DFT results

| Compound | Case | Functional | Remark | Trap energy E_T − E_V for the 0/-1 transition, with respect to the In0.5Ga0.5As valence band [eV] | E_c − E(0/-1), In0.5Ga0.5As [eV] | Defect level (0/-1) above E_V of a-Al2O3 [eV] | E_CBM(a-Al2O3) − ε(0/-1) [eV] |
|---|---|---|---|---|---|---|---|
| H_i near the Al2O3/In0.5Ga0.5As(110) interface | 0.3 Å into the amorphous Al2O3 from interface 2, the lower (110) face of In0.5Ga0.5As against Al2O3, bonded to 1 As at charge +1, bonded to 1 As at charge -1 | HSE06 | one site in one model; one charge is only metastable; includes a wider rearrangement of the stack; this method missed its lab check | 0.95 | -0.43 | 4.24 | 1.20 |